Simulation summary

compound & space group & theory & remark & result & expt. \\
\hline
tetragonal TiPbO$_{3}$ & P4mm & HSE06 & - & calculated minimum vertical gap between the valence and conduction bands 3.98 eV; calculated energy gap including spin-orbit interaction 3.05 eV & - \\
Cd2Sn2SbAs3 & C2 & HSE06 & - & calculated minimum vertical gap between the valence and conduction bands 0.18 eV; calculated energy gap including spin-orbit interaction 0.05 eV & - \\
ZrLa$_{2}$O$_{5}$ & Pnma & HSE06 & - & calculated minimum vertical gap between the valence and conduction bands 5.20 eV; calculated energy gap including spin-orbit interaction 5.19 eV & - \\
MnPrCsTe$_{3}$ & Cmcm & HSE06 & 4f levels left out & calculated minimum vertical gap between the valence and conduction bands 2.22 eV & - \\
pyrochlore Sc$_{2}$Si$_{2}$O$_{7}$ & Fd-3m & HSE06 & - & calculated minimum vertical gap between the valence and conduction bands 5.76 eV & - \\
SnGa$_{4}$Sb$_{2}$Te & I-42m & HSE06 & - & calculated minimum vertical gap between the valence and conduction bands 0.77 eV; calculated energy gap including spin-orbit interaction 0.55 eV & - \\
TaGa$_{3}$Sr$_{3}$Si$_{2}$O$_{14}$ & P321 & HSE06 & - & calculated minimum vertical gap between the valence and conduction bands 5.90 eV; mass per unit volume 5.08 g/cm³; formation energy with respect to competing phases -14 meV atom⁻¹ & density = 5.12 g/cm³ (langasite type, single crystal, 298 K) \\
Ag5SiO4 & Pnnm & HSE06 & - & calculated minimum vertical gap between the valence and conduction bands 1.78 eV & - \\
CdIn4P4Se & R3m & HSE06 & - & calculated minimum vertical gap between the valence and conduction bands 1.25 eV & - \\
HgCu$_{2}$GeSeS$_{3}$ & Cm & HSE06 & - & calculated minimum vertical gap between the valence and conduction bands 1.02 eV; mass per unit volume 5.70 g/cm³; formation energy with respect to competing phases 12 meV atom⁻¹ & - \\
Ca$_{2}$BiO$_{6}$As & Cmc2$_{1}$ & HSE06 & - & calculated minimum vertical gap between the valence and conduction bands 4.59 eV; calculated energy gap including spin-orbit interaction 4.19 eV; mass per unit volume 5.13 g/cm³; formation energy with respect to competing phases -26 meV atom⁻¹ & - \\
TlPO$_{4}$ & Cmcm & HSE06 & - & calculated minimum vertical gap between the valence and conduction bands 2.97 eV; calculated energy gap including spin-orbit interaction 2.56 eV & - \\